Simulation summary

(0001)-oriented α-Al₂O₃ with its surface hydroxylated to 15.3 bridging OH per nm², surface O atom (bonded to H and 2 Al, and to Ti of the adsorbate; donating 2 H bonds to O; level with the adsorbate-free surface's top heavy atom; one of 3 alike) beside intact adsorbed TiI4, 0.73 nm⁻² coverage
functional: r²SCAN+rVV10
O–H bond length: 0.99 Å
d_min(O–Al): 1.92 Å
length of the longest oxygen–aluminum bond: 2.00 Å
oxygen–titanium bond distance to the adsorbate: 2.18 Å
H-to-acceptor separation in the shortest hydrogen bond donated to oxygen: 2.02 Å

α-cristobalite SiO₂(101) with 4.9 Q³ silanols/nm², surface O atom (bonded to H and Si, and to Ga of the adsorbate; 0.1 Å above the adsorbate-free surface's top heavy atom) beside intact adsorbed Ga(NMe2)3, 0.61 nm⁻² coverage
functional: r²SCAN+rVV10
remark: at best metastable, as a reacted form is lower
O–H bond length: 0.98 Å
O–Si bond length: 1.66 Å
oxygen–gallium bond distance to the adsorbate: 2.08 Å